Relaxed structures from a DFT study of interstitial H near the interface of SiO2 on the polar faces of Al0.25Ga0.75N

They can include metastable forms and reference structures, such as a clean host or a free molecule. Learned potentials proposed many of the starting structures, and made any amorphous part.

A periodic cell (Al20Ga59H7N75O73Si33, net moment 1 μB), relaxed in r2SCAN:
267
Lattice="11.4786 0 0 -0.4415 11.4701 0 0.8757 -0.6175 24.9292" pbc="T T T"
N 8.524 7.172 0.449
N 2.292 8.831 0.437
N 5.402 7.95 0.65
N 4.622 11.056 0.573
N 9.401 4.148 0.678
N 6.236 4.855 0.711
N 3.311 5.713 0.716
N 0.168 6.435 0.703
N 1.037 3.387 0.845
N 10.756 9.559 0.84
N 7.787 10.308 0.834
N 1.879 0.406 0.858
N 10.375 1.124 0.925
N 7.228 1.887 0.863
N 4.13 2.684 0.944
Ga 8.023 5.404 1.232
Ga 10.3 7.705 1.219
Ga 4.086 9.297 1.203
Ga 6.793 0.068 1.341
Ga 3.743 0.838 1.3
Ga 11.154 4.691 1.335
Ga 1.929 7.022 1.261
Ga 7.216 8.492 1.294
Al 1.051 10.058 1.278
Ga 9.014 2.384 1.402
Ga 2.792 3.972 1.42
Al 5.05 6.175 1.366
Al 9.485 10.846 1.432
Al 0.595 1.649 1.453
Ga 5.91 3.15 1.491
H 6.805 6.689 2.114
N 10.276 7.716 3.205
N 4.108 9.222 3.214
N 1.104 9.978 3.196
N 6.777 0.086 3.295
N 3.729 0.849 3.277
N 0.631 1.639 3.317
N 8.979 2.396 3.347
N 11.176 4.683 3.282
N 8.05 5.43 3.261
N 4.996 6.21 3.291
N 1.973 7.009 3.252
N 7.166 8.498 3.272
N 9.45 10.792 3.306
N 5.912 3.2 3.405
N 2.81 3.991 3.356
Ga 1.954 0.323 3.873
Ga 10.331 1.117 3.927
Ga 4.124 2.648 3.94
Ga 1.036 3.429 3.943
Ga 9.408 4.193 3.93
Al 6.32 4.965 3.929
Al 3.253 5.741 3.909
Ga 0.165 6.477 3.869
Ga 8.524 7.221 3.899
Al 5.422 7.989 3.871
Al 2.385 8.756 3.877
Ga 10.785 9.496 3.858
Ga 7.668 10.284 3.919
Ga 4.576 11.016 3.912
Ga 7.213 1.869 3.963
N 1.943 0.337 5.82
N 6.329 4.969 5.821
N 3.233 5.753 5.812
N 0.19 6.449 5.846
N 5.418 8.026 5.781
N 2.409 8.736 5.806
N 10.78 9.509 5.809
N 10.325 1.109 5.863
N 7.196 1.836 5.9
N 4.119 2.646 5.881
N 0.999 3.441 5.875
N 9.449 4.209 5.876
N 8.529 7.244 5.851
N 7.629 10.31 5.877
N 4.604 11.005 5.881
Al 1.93 6.982 6.42
Ga 9.439 10.778 6.449
Al 6.769 0.086 6.483
Ga 3.704 0.838 6.475
Ga 0.622 1.619 6.471
Ga 8.986 2.392 6.457
Ga 5.902 3.182 6.489
Ga 2.785 3.955 6.454
Al 11.19 4.695 6.454
Ga 8.086 5.46 6.517
Ga 5.013 6.245 6.502
Ga 10.31 7.741 6.459
Ga 7.18 8.506 6.496
Al 4.144 9.254 6.451
Ga 1.062 10.029 6.453
N 11.191 4.667 8.338
N 1.935 6.96 8.322
N 6.767 0.105 8.38
N 3.679 0.884 8.432
N 0.657 1.575 8.415
N 8.984 2.381 8.376
N 5.872 3.224 8.443
N 2.817 3.917 8.39
N 10.285 7.77 8.407
N 4.184 9.23 8.366
N 1.074 10.093 8.421
N 9.447 10.765 8.386
N 8.043 5.442 8.47
N 5.066 6.245 8.498
N 7.14 8.48 8.462
Al 4.123 2.674 8.941
Ga 0.126 6.462 8.943
Ga 2.386 8.757 8.919
Al 1.965 0.367 9.048
Ga 10.317 1.1 8.975
Ga 7.215 1.907 9.025
Ga 1.039 3.389 9.037
Ga 9.424 4.163 9.018
Ga 3.279 5.683 9.031
Ga 7.666 10.28 9.002
Ga 4.567 11.042 9.027
Al 6.327 4.949 9.132
Ga 8.522 7.239 9.104
Ga 10.787 9.536 9.077
Al 5.428 8.007 9.15
N 4.092 2.726 10.778
N 10.308 1.117 10.88
N 9.441 4.101 10.93
N 0.161 6.487 10.868
N 2.368 8.685 10.856
N 7.701 10.289 10.921
N 1.999 0.389 10.999
N 7.262 1.913 10.976
N 1 3.306 10.982
N 3.209 5.72 11.018
N 8.544 7.242 11.046
N 4.54 11.022 11.017
N 6.323 4.93 11.095
N 5.35 8.077 11.144
N 10.836 9.577 11.078
Al 1.882 6.951 11.192
Ga 6.801 0.111 11.523
Ga 3.812 1.001 11.511
Ga 11.206 4.67 11.52
Ga 9.441 10.829 11.537
Al 0.558 1.538 11.563
Al 9.028 2.367 11.559
Ga 5.826 3.08 11.577
Ga 1.187 10.051 11.579
Ga 2.755 3.889 11.654
Ga 8.168 5.405 11.659
Ga 10.339 7.739 11.744
Ga 7.226 8.538 11.687
Al 3.951 9.335 11.656
Ga 4.981 6.213 11.797
O 5.073 1.967 13.028
O 2.678 9.76 13.104
O 11.721 0.951 13.182
H 2.805 3.78 13.173
O 6.952 -0.066 13.293
O 9.315 2.128 13.252
O 11.4 5.133 13.26
H 10.546 7.854 13.257
O 8.703 5.251 13.374
O 7.532 8.91 13.457
O 4.99 6.029 13.624
O 9.096 11.031 13.742
Si 10.303 1.077 13.962
Si 7.509 10.405 14.042
Si 10.093 5.233 14.185
Si 5.209 2.267 14.638
O 3.268 7.694 14.594
Si 3.009 9.28 14.672
O 6.388 3.408 14.754
O 4.405 10.034 14.901
Si 4.137 6.359 14.952
O 3.736 2.715 15.137
O 10.159 3.998 15.221
O 2.996 5.23 15.242
O 10.105 6.55 15.166
O 10.631 1.454 15.498
O 5.614 1.012 15.56
O 6.927 10.472 15.564
O 1.157 3.233 15.681
Si 2.692 3.745 15.817
O 1.896 9.55 15.812
O 7.755 5.592 15.876
Si 5.379 10.911 15.851
Si 11.07 2.95 16.011
Si 7.123 4.077 16.049
O 5.038 6.6 16.32
Si 8.951 6.669 16.274
O 8.642 8.268 16.506
O 10.926 9.661 16.634
O 8.132 3.012 16.731
O 5.917 4.28 17.119
Si 0.972 9.394 17.154
Si 9.478 9.395 17.338
O 4.882 10.56 17.34
O 2.982 3.773 17.385
O 10.622 3.062 17.576
Si 5.583 5.775 17.645
O 8.619 10.748 17.619
O 9.466 6.178 17.731
O 1.076 7.931 17.892
Si 9.063 2.97 18.07
O 1.443 10.533 18.23
O 6.914 6.289 18.469
Si 3.132 4.609 18.738
O 4.384 5.643 18.711
O 9.882 8.911 18.836
Si 5.369 -0.459 18.894
O 8.874 1.591 18.87
Si 8.422 5.786 18.909
Si 8.472 0.038 18.951
O 1.825 5.537 18.953
O 4.487 0.894 19.096
O 8.569 4.172 19.057
O 6.898 -0.073 19.154
Si 1.379 7.062 19.257
Si 1.686 -0.369 19.753
O 3.399 3.438 19.807
O 4.443 9.729 19.78
O 2.101 1.182 19.951
O 2.598 7.813 20.005
Si 3.586 1.856 20.064
O 11.569 6.88 20.242
Si 9.957 9.843 20.174
O 11.187 10.881 20.164
O 8.892 6.512 20.268
O 8.655 10.779 20.259
Si 3.264 9.107 20.71
O 2.141 10.269 20.808
Si 10.185 7.126 21.034
O 10.062 8.72 21.31
O 4.34 1.882 21.489
O 5.787 -0.273 22.064
O 3.638 8.657 22.232
O 10.104 6.449 22.534
Si 5.248 1.142 22.576
O 6.155 8.629 23.109
O 5.352 4.167 23.22
O 1.551 7.304 23.232
O 6.451 1.913 23.35
O 11.483 4.271 23.278
O 2.759 4.69 23.347
O 10.205 1.906 23.374
O 8.783 4.087 23.36
O 7.405 6.25 23.386
O 1.554 0.877 23.49
O 4.684 6.596 23.514
O 8.738 8.328 23.541
Si 2.693 8.374 23.541
Ga 6.023 10.361 23.506
O 8.207 -0.569 23.562
O 10.345 10.343 23.61
O 4.134 0.638 23.722
Ga 7.023 3.688 23.702
Ga 1.196 5.563 23.677
Si 8.965 6.743 23.652
O 1.997 9.857 23.662
Si 10.211 3.452 23.786
Si 4.214 5.064 23.841
Si 6.15 7.235 23.807
Ga 11.288 0.585 23.874
Si 2.719 -0.063 24.026
Si 8.871 9.85 23.989
H 1.942 2.759 24.749
H 11.577 9.036 24.748
H 8.069 1.243 24.766
H 5.098 2.111 24.859

A periodic cell (Al20Ga59H7N75O73Si33, net moment 1 μB), relaxed in r2SCAN:
267
Lattice="11.4786 0 0 -0.4415 11.4701 0 0.8757 -0.6175 24.9292" pbc="T T T"
N 2.319 8.85 0.432
N 8.546 7.144 0.584
N 4.631 11.075 0.556
N 0.203 6.455 0.745
N 5.443 7.941 0.689
N 1.871 0.421 0.847
N 7.245 1.928 0.832
N 9.479 4.165 0.803
N 3.323 5.741 0.805
N 10.772 9.57 0.845
N 7.786 10.317 0.823
N 10.36 1.141 0.923
N 4.171 2.709 0.897
N 1.075 3.398 0.872
N 6.318 5.002 0.946
Ga 4.12 9.313 1.203
Ga 6.814 0.092 1.31
Ga 3.749 0.864 1.27
Ga 1.942 7.061 1.306
Ga 10.315 7.718 1.257
Ga 7.271 8.497 1.28
Al 1.066 10.072 1.283
Al 0.587 1.663 1.449
Ga 9.029 2.401 1.445
Ga 11.228 4.714 1.409
Ga 8.147 5.44 1.397
Al 9.483 10.856 1.413
Ga 5.934 3.192 1.457
Ga 2.824 3.971 1.457
Al 5.021 6.253 1.47
N 10.306 7.736 3.243
N 4.13 9.243 3.218
N 1.126 9.998 3.2
N 6.795 0.11 3.275
N 3.744 0.876 3.256
N 0.639 1.657 3.317
N 11.212 4.706 3.343
N 8.076 5.459 3.346
N 5.027 6.247 3.343
N 1.998 7.034 3.289
N 7.184 8.495 3.263
N 9.463 10.806 3.299
N 8.994 2.417 3.38
N 5.933 3.229 3.384
N 2.839 4.007 3.383
Ga 1.971 0.346 3.869
Ga 10.343 1.125 3.938
Ga 4.156 2.664 3.945
Al 3.281 5.764 3.94
Ga 0.191 6.505 3.912
Ga 8.542 7.254 3.929
Al 5.455 8.02 3.891
Al 2.409 8.783 3.895
Ga 10.803 9.52 3.868
Ga 7.677 10.288 3.903
Ga 4.594 11.043 3.899
Ga 7.222 1.889 3.966
Ga 1.063 3.436 3.971
Ga 9.433 4.213 3.975
Al 6.344 4.988 3.957
N 1.961 0.358 5.819
N 6.344 4.984 5.846
N 3.251 5.77 5.837
N 5.438 8.049 5.8
N 2.427 8.758 5.823
N 10.798 9.531 5.819
N 10.342 1.124 5.874
N 7.209 1.855 5.905
N 4.141 2.662 5.887
N 1.021 3.453 5.9
N 9.471 4.224 5.913
N 0.209 6.469 5.882
N 8.547 7.268 5.88
N 7.643 10.329 5.872
N 4.62 11.027 5.874
Al 1.95 7.002 6.441
Al 6.785 0.103 6.483
Ga 3.721 0.855 6.479
Ga 0.639 1.632 6.484
Ga 9.001 2.405 6.469
Ga 5.919 3.197 6.505
Ga 2.807 3.969 6.469
Al 11.212 4.71 6.478
Ga 8.104 5.479 6.534
Ga 5.032 6.266 6.517
Ga 10.329 7.764 6.479
Ga 7.199 8.529 6.511
Al 4.163 9.278 6.459
Ga 1.078 10.052 6.461
Ga 9.45 10.794 6.455
N 1.951 6.976 8.342
N 6.78 0.121 8.383
N 3.692 0.9 8.437
N 0.671 1.589 8.429
N 8.997 2.395 8.39
N 2.833 3.931 8.405
N 11.208 4.682 8.361
N 10.302 7.787 8.426
N 4.2 9.25 8.373
N 1.088 10.112 8.428
N 9.46 10.78 8.394
N 5.885 3.239 8.457
N 8.057 5.457 8.488
N 5.082 6.262 8.512
N 7.155 8.497 8.476
Ga 2.401 8.777 8.923
Ga 10.331 1.114 8.985
Ga 7.228 1.921 9.033
Al 4.137 2.687 8.951
Ga 9.438 4.177 9.031
Ga 3.296 5.698 9.043
Ga 0.14 6.478 8.96
Ga 7.679 10.298 9.008
Ga 4.58 11.06 9.033
Al 1.979 0.383 9.061
Ga 1.054 3.403 9.052
Al 6.34 4.965 9.145
Ga 8.538 7.255 9.115
Ga 10.802 9.553 9.087
Al 5.442 8.024 9.157
N 4.102 2.739 10.787
N 10.32 1.131 10.891
N 9.451 4.114 10.943
N 0.174 6.501 10.887
N 2.381 8.7 10.855
N 7.713 10.303 10.926
N 2.01 0.403 11.012
N 7.271 1.927 10.985
N 1.011 3.321 10.999
N 3.222 5.733 11.03
N 4.549 11.036 11.023
N 6.33 4.943 11.107
N 8.558 7.253 11.056
N 10.849 9.59 11.088
Al 1.897 6.968 11.191
N 5.361 8.091 11.151
Ga 6.81 0.123 11.523
Ga 3.822 1.015 11.526
Ga 11.215 4.684 11.536
Ga 9.454 10.842 11.541
Al 0.569 1.551 11.576
Al 9.037 2.38 11.567
Ga 5.835 3.092 11.583
Ga 1.2 10.062 11.592
Ga 2.767 3.904 11.662
Ga 8.176 5.418 11.667
Ga 7.238 8.548 11.684
Al 3.961 9.348 11.653
Ga 4.991 6.228 11.808
Ga 10.351 7.753 11.757
O 5.065 1.964 13.034
O 2.651 9.762 13.098
O 11.728 0.971 13.197
H 2.82 3.791 13.18
O 6.959 -0.058 13.294
O 9.316 2.137 13.26
O 11.382 5.144 13.281
H 10.552 7.869 13.272
O 8.682 5.255 13.39
O 7.548 8.915 13.452
O 4.994 6.057 13.638
O 9.104 11.04 13.742
Si 10.305 1.087 13.967
Si 7.52 10.41 14.032
Si 10.072 5.24 14.2
Si 5.189 2.261 14.644
O 3.249 7.699 14.612
Si 2.98 9.283 14.665
O 6.358 3.411 14.77
O 4.381 10.043 14.867
Si 4.125 6.365 14.96
O 3.713 2.702 15.145
O 10.135 4.005 15.237
O 2.986 5.228 15.22
O 10.073 6.555 15.186
O 10.617 1.458 15.509
O 6.923 10.463 15.546
O 5.602 1.006 15.562
O 1.135 3.24 15.677
Si 2.671 3.749 15.801
O 1.848 9.555 15.787
Si 5.375 10.898 15.816
O 7.72 5.589 15.893
Si 11.051 2.956 16.019
Si 7.094 4.075 16.065
O 5.009 6.589 16.344
Si 8.915 6.666 16.29
O 8.579 8.258 16.517
O 10.861 9.642 16.617
O 8.11 3.011 16.738
O 5.895 4.272 17.146
Si 0.911 9.361 17.117
Si 9.416 9.392 17.338
O 4.896 10.505 17.299
O 2.955 3.797 17.37
O 10.602 3.064 17.586
O 8.555 10.747 17.617
Si 5.558 5.768 17.67
O 9.433 6.179 17.749
O 1.026 7.887 17.825
Si 9.043 2.97 18.075
O 1.373 10.472 18.219
O 6.887 6.277 18.504
Si 3.091 4.615 18.732
O 4.358 5.63 18.739
O 9.817 8.912 18.836
Si 4.879 10.999 18.832
Si 8.411 0.047 18.943
O 8.845 1.592 18.875
Si 8.403 5.784 18.936
O 4.388 0.864 18.953
O 1.786 5.539 18.966
O 6.827 -0.018 19.149
O 8.544 4.165 19.071
Si 1.335 7.075 19.223
Si 1.618 -0.41 19.727
O 4.404 9.726 19.73
O 1.989 1.163 19.828
O 3.349 3.409 19.776
Si 3.478 1.807 19.93
O 2.555 7.85 19.939
O 11.532 6.954 20.213
Si 9.878 9.832 20.181
O 11.135 10.838 20.183
O 8.882 6.478 20.307
O 8.587 10.786 20.252
Si 3.238 9.112 20.686
O 2.13 10.297 20.791
Si 10.17 7.134 21.067
O 9.943 8.721 21.328
O 4.215 1.728 21.359
O 5.544 -0.54 22.075
O 3.604 8.589 22.189
Si 5.082 0.936 22.435
Ga 6.702 3.478 22.433
O 10.22 6.45 22.537
O 6.416 1.729 22.901
O 6.144 8.566 23.124
O 1.56 7.298 23.258
O 11.681 4.162 23.376
O 2.831 4.666 23.398
O 7.384 6.181 23.375
O 1.443 0.86 23.502
O 10.075 2.043 23.475
O 4.761 6.497 23.513
Si 2.695 8.382 23.532
Ga 6.015 10.295 23.5
O 7.767 10.756 23.476
O 5.399 3.97 23.6
O 2.005 9.865 23.634
O 10.307 10.343 23.604
O 4.038 0.698 23.692
O 9.058 4.576 23.669
Ga 1.272 5.564 23.722
Si 9.019 6.396 23.689
O 8.803 8.123 23.683
Si 6.203 7.186 23.834
Ga 11.152 0.623 23.871
Si 10.311 3.575 23.933
Si 2.642 -0.05 24.019
Si 4.261 5.025 23.955
Si 8.872 9.698 23.955
H 8.143 1.32 24.736
H 5.085 2.198 24.813
H 1.959 2.809 24.776
H 11.587 9.022 24.752
H 7.204 4.418 24.857

A periodic cell (Al20Ga59H7N75O73Si33, charge -1), relaxed in r2SCAN:
267
Lattice="11.4786 0 0 -0.4415 11.4701 0 0.8757 -0.6175 24.9292" pbc="T T T"
N 2.308 8.842 0.448
N 8.532 7.155 0.597
N 4.615 11.072 0.56
N 0.206 6.439 0.746
N 5.442 7.94 0.703
N 7.224 1.922 0.85
N 9.469 4.158 0.809
N 3.316 5.751 0.836
N 7.765 10.321 0.829
N 1.825 0.388 0.866
N 10.336 1.141 0.938
N 4.144 2.689 0.898
N 1.06 3.387 0.888
N 6.243 4.977 0.94
N 10.748 9.549 0.862
Ga 4.12 9.305 1.199
Ga 6.792 0.096 1.313
Ga 3.721 0.852 1.254
Ga 8.036 5.408 1.295
Ga 1.937 7.054 1.323
Ga 10.293 7.69 1.256
Ga 7.261 8.494 1.284
Al 1.042 10.047 1.299
Ga 9 2.404 1.448
Ga 11.205 4.705 1.419
Al 9.464 10.85 1.414
Al 0.565 1.653 1.459
Ga 5.917 3.219 1.451
Ga 2.818 3.962 1.452
Al 5.053 6.228 1.485
N 10.295 7.723 3.248
N 4.114 9.241 3.227
N 1.108 9.983 3.217
N 6.779 0.099 3.285
N 3.719 0.863 3.257
N 0.623 1.648 3.329
N 8.065 5.45 3.32
N 1.98 7.029 3.306
N 7.17 8.491 3.272
N 9.448 10.798 3.304
N 8.977 2.409 3.389
N 5.91 3.198 3.408
N 2.825 3.999 3.387
N 11.2 4.698 3.354
N 5.001 6.26 3.372
Ga 1.954 0.335 3.867
Ga 10.323 1.121 3.935
Ga 4.14 2.65 3.939
Al 6.329 4.978 3.904
Al 3.269 5.759 3.94
Ga 0.176 6.497 3.913
Ga 8.523 7.229 3.906
Al 5.439 8.018 3.893
Al 2.398 8.774 3.9
Ga 10.783 9.506 3.865
Ga 7.661 10.279 3.901
Ga 4.576 11.038 3.893
Ga 7.202 1.88 3.965
Ga 1.051 3.43 3.968
Ga 9.405 4.217 3.956
N 1.948 0.349 5.824
N 6.332 4.976 5.826
N 3.235 5.762 5.845
N 5.426 8.048 5.809
N 2.416 8.751 5.833
N 10.783 9.523 5.823
N 10.329 1.117 5.877
N 7.198 1.845 5.913
N 4.123 2.653 5.893
N 1.008 3.446 5.903
N 9.458 4.217 5.909
N 0.197 6.462 5.89
N 8.534 7.26 5.874
N 7.631 10.323 5.877
N 4.606 11.022 5.88
Al 1.937 6.993 6.44
Ga 9.437 10.788 6.449
Al 6.772 0.097 6.479
Ga 3.709 0.848 6.475
Ga 0.626 1.626 6.476
Ga 8.988 2.402 6.459
Ga 5.906 3.195 6.485
Ga 2.794 3.961 6.465
Al 11.196 4.702 6.469
Ga 8.086 5.47 6.515
Ga 5.025 6.256 6.497
Ga 10.311 7.754 6.469
Ga 7.189 8.521 6.502
Al 4.152 9.273 6.458
Ga 1.063 10.043 6.454
N 1.942 6.97 8.347
N 6.77 0.115 8.384
N 3.682 0.893 8.441
N 0.661 1.584 8.427
N 8.987 2.39 8.386
N 2.823 3.925 8.406
N 11.197 4.674 8.358
N 10.289 7.781 8.422
N 4.19 9.245 8.376
N 1.076 10.105 8.428
N 9.449 10.775 8.394
N 5.875 3.235 8.452
N 8.046 5.452 8.481
N 5.074 6.256 8.508
N 7.146 8.492 8.476
Al 4.129 2.682 8.944
Ga 0.127 6.472 8.948
Ga 2.392 8.773 8.915
Al 1.967 0.377 9.049
Ga 10.32 1.111 8.975
Ga 7.217 1.918 9.022
Ga 1.045 3.398 9.043
Ga 9.426 4.173 9.022
Ga 3.291 5.69 9.034
Ga 7.668 10.291 9.002
Ga 4.572 11.054 9.027
Al 6.332 4.959 9.135
Ga 8.525 7.248 9.106
Al 5.434 8.017 9.15
Ga 10.789 9.546 9.075
N 4.097 2.733 10.785
N 10.313 1.128 10.884
N 9.445 4.11 10.939
N 0.164 6.497 10.876
N 2.373 8.695 10.851
N 7.704 10.299 10.924
N 2 0.395 11.003
N 7.266 1.923 10.979
N 1.005 3.316 10.994
N 3.217 5.728 11.029
N 4.544 11.031 11.023
N 6.326 4.939 11.104
N 8.549 7.25 11.053
N 10.84 9.585 11.081
Al 1.889 6.961 11.172
N 5.354 8.087 11.15
Ga 6.805 0.123 11.521
Ga 3.81 1.006 11.499
Ga 11.21 4.681 11.525
Ga 9.446 10.838 11.526
Al 0.562 1.547 11.565
Al 9.031 2.376 11.56
Ga 5.832 3.09 11.579
Ga 1.19 10.055 11.575
Ga 2.761 3.899 11.66
Ga 8.172 5.415 11.664
Ga 10.343 7.747 11.747
Ga 7.23 8.546 11.683
Al 3.954 9.342 11.65
Ga 4.987 6.223 11.803
O 5.087 1.992 13.04
O 2.668 9.754 13.095
O 11.727 0.964 13.185
H 2.815 3.786 13.179
O 6.963 -0.051 13.293
O 9.317 2.136 13.255
O 11.398 5.15 13.267
H 10.546 7.867 13.261
O 8.7 5.268 13.385
O 7.539 8.92 13.453
O 5.008 6.055 13.636
O 9.103 11.041 13.753
Si 10.308 1.086 13.961
Si 7.519 10.415 14.035
Si 10.092 5.251 14.191
Si 5.22 2.291 14.645
O 3.299 7.72 14.628
Si 3.005 9.298 14.664
O 6.389 3.44 14.77
O 4.386 10.09 14.872
Si 4.158 6.375 14.966
O 3.748 2.731 15.157
O 10.165 4.012 15.224
O 3.007 5.249 15.234
O 10.103 6.564 15.179
O 10.64 1.466 15.497
O 5.638 1.039 15.568
O 6.925 10.473 15.552
O 1.167 3.248 15.668
Si 2.698 3.768 15.814
O 1.869 9.563 15.782
Si 5.383 10.93 15.829
O 7.758 5.605 15.894
Si 11.082 2.963 16.005
Si 7.131 4.091 16.067
O 5.051 6.593 16.344
Si 8.949 6.687 16.287
O 8.614 8.282 16.497
O 10.898 9.653 16.619
O 8.149 3.021 16.725
Si 0.948 9.374 17.123
O 5.936 4.282 17.153
Si 9.448 9.409 17.331
O 4.891 10.55 17.309
O 2.969 3.815 17.385
O 10.642 3.071 17.572
O 8.593 10.769 17.6
Si 5.599 5.778 17.677
O 9.471 6.219 17.747
O 1.072 7.904 17.835
Si 9.082 2.987 18.063
O 1.417 10.492 18.212
O 6.928 6.297 18.498
O 4.394 5.645 18.737
Si 3.127 4.629 18.75
O 9.837 8.928 18.829
Si 5.348 -0.451 18.856
Si 8.448 0.064 18.93
O 8.878 1.61 18.86
Si 8.446 5.809 18.939
O 4.439 0.893 19.016
O 8.603 4.193 19.041
O 1.829 5.562 18.988
O 6.868 -0.018 19.132
Si 1.376 7.099 19.242
Si 1.653 -0.384 19.719
O 4.432 9.732 19.73
O 2.013 1.19 19.808
O 3.389 3.428 19.793
Si 3.502 1.826 19.979
O 2.589 7.878 19.96
O 11.564 6.981 20.212
Si 9.911 9.851 20.173
O 8.623 10.809 20.24
O 11.166 10.858 20.156
O 8.925 6.507 20.303
Si 3.27 9.143 20.711
O 2.16 10.331 20.79
Si 10.207 7.158 21.079
O 9.985 8.75 21.322
O 4.159 1.731 21.438
O 5.536 -0.527 22.041
Ga 6.958 3.214 22.03
O 3.614 8.629 22.218
Si 5.04 0.919 22.503
O 10.266 6.488 22.543
O 6.289 1.707 23.104
O 1.638 7.213 23.233
O 6.144 8.59 23.16
O 11.75 4.097 23.391
O 2.923 4.591 23.402
O 7.415 6.226 23.358
O 1.411 0.831 23.508
O 10.059 2.064 23.464
O 4.765 6.516 23.532
Si 2.701 8.354 23.55
Ga 6.01 10.331 23.486
O 7.769 10.769 23.466
O 10.3 10.359 23.624
O 3.985 0.581 23.72
O 5.564 4.056 23.696
O 9.156 4.651 23.693
Ga 1.344 5.494 23.733
Si 9.041 6.406 23.691
O 8.841 8.144 23.677
O 1.924 9.799 23.654
Si 6.228 7.193 23.841
Ga 11.117 0.642 23.887
Si 10.337 3.588 23.941
Si 2.574 -0.114 24.038
Si 4.311 5.039 24.001
Si 8.864 9.708 23.962
H 6.31 4.181 24.387
H 8.098 1.333 24.754
H 5.118 2.15 24.812
H 1.939 2.79 24.791
H 11.569 9.009 24.769
